Calculated properties

Ca-Pd-Cu compound Ca3PdCu [P21/m, No. 11]
functional: optB88-vdW
density of states within about 0.2 eV of the Fermi level: 0.469 states/eV per atom

Mg-Sc-Ir-Ga compound MgScIr2Ga2 [P-3m1, No. 164], (11-20) facet, 4.3 Å thick
functional: optB88-vdW
remark: doubtful
density of states within about 0.2 eV of the Fermi level: 0.536 states/eV per atom

Ti4C3Bi [R-3m, No. 166], (11-20) facet, 7.9 Å thick
functional: DFT-LDA
density of states within about 0.2 eV of the Fermi level: 0.674 states/eV per atom

Co-Ni-Ga compound CoNi2Ga3 [P4/mmm, No. 123], (110) facet, 8.0 Å thick
functional: r2SCAN+rVV10
density of states within about 0.2 eV of the Fermi level: 0.548 states/eV per atom

molybdenum dioxide (MoO2), (111)-oriented slab, thickness ~8 Å, S replacing the outermost O atoms
functional: PBEsol+SOC
density of states within about 0.2 eV of the Fermi level: 0.667 states/eV per atom
largest spin moment on one atom: 1.591 μB
largest orbital moment on one atom, in size: 0.056 μB

GdPt2Ge2 [P4/nmm], (100) surface, 8.5 Å film
functional: DFT (PBEsol)
density of states within about 0.2 eV of the Fermi level: 0.573 states/eV per atom
spin polarisation near the Fermi level: -28.60 %
largest spin moment on one atom: 6.952 μB

LaGeI [P-3m1, No. 164], 2D slab, number of layers: 1
functional: HSEsol+SOC
remark: doubtful
density of states within about 0.2 eV of the Fermi level: 0.260 states/eV per atom

tantalum molybdenum silicide Ta3MoSi2 [Fmm2, No. 42]
functional: rev-vdW-DF2
density of states within about 0.2 eV of the Fermi level: 0.790 states/eV per atom

tantalum cobalt nickel silicide TaCoNiSi3 [R3m, No. 160], (11-20) facet, 7.7 Å thick
functional: DFT-LDA
density of states within about 0.2 eV of the Fermi level: 0.408 states/eV per atom

barium ruthenium germanide BaRu2Ge2 [Fddd, No. 70], (100) facet, 9.5 Å thick
functional: DFT (PBEsol)
density of states within about 0.2 eV of the Fermi level: 0.819 states/eV per atom

AuAsTe [C2/m], (100) surface, 11.8 Å film
functional: DFT-LDA
density of states within about 0.2 eV of the Fermi level: 0.467 states/eV per atom

platinum boride Pt2B [P63/mmc, No. 194], (10-11) facet, 4.9 Å thick
functional: r2SCAN meta-GGA
remark: doubtful
density of states within about 0.2 eV of the Fermi level: 0.418 states/eV per atom